We ran r²SCAN+rVV10 on the reaction Ga(CH3)3(g) + H* → Ga(CH3)2* + CH4(g) (exchange with a surface group; the molecule's C atom bonds to the surface group's H atom, and the rest of the molecule stays on the surface) at a surface N atom on InN(0001̄) surface with hydrogen adatoms (3/4 ML H, 1.30 nm² supercell) and found that its Bader charge of the reacting N atom at the transition state is -1.48 e, its Bader charge of the reacting H atom at the transition state is 0.36 e, its Bader charge of the reacting Ga atom at the transition state is 1.41 e and its Bader charge of the reacting C atom at the transition state is -0.38 e.
When the reaction H(g) + H* → H2(g) (abstraction by a radical) at a surface N adatom on H-covered AlN(0001)-2×2 with N adatoms (1.00 nm² cell) is calculated with r²SCAN+rVV10, the Bader charge of the reacting N atom at the transition state is -1.75 e.
When the etch step (*N)2SiF2 + HF(g) + H2O(g) → (*N)SiF3 + *NH + H2O(g) (HF breaking the Si-N back bond, with H2O as the proton's relay; once the site has reacted with 1 HF) on β-Si₃N₄(101̄0) (NH₂: 4.5 nm⁻², NH: 4.5 nm⁻²) (supercell cross-section 1.32 nm²) is calculated with r²SCAN+rVV10 (remark: charges from the smooth valence density), the Bader charge of the reacting N atom at the transition state is -2.06 e, the Bader charge of the reacting Si atom at the transition state is 3.17 e, the Bader charge of the reacting F atom at the transition state is -0.80 e and the Bader charge of the reacting O atom at the transition state is -1.32 e.